First-principles data

LAK on r2SCAN geometries predicts that an In atom (neighbours O at 2.07, 2.13, 2.17, 2.19 and 2.22 Å; nearest metal Zn at 3.06 Å; 4.19 Å from the defect) at an O vacancy (charge +1; the missing O was bonded to 1 In and 3 Zn; nearest metals Zn at 2.0 Å, In at 2.1 Å, Zn at 2.2 Å, Zn at 2.5 Å and Zn at 3.4 Å) in InGaZnO4 (amorphous) (remark: not checked against measurements; a learned potential made the glass; it may ionize in a larger cell; the isotropic part lacks core polarization; this form is never the stable one in HSE06) has an isotropic ¹¹⁵In hyperfine coupling of 97.0 MHz, a principal ¹¹⁵In hyperfine value (smallest in size) of 96.0 MHz, a principal ¹¹⁵In hyperfine value (middle in size) of 97.0 MHz and a principal ¹¹⁵In hyperfine value (largest in size) of 99.0 MHz.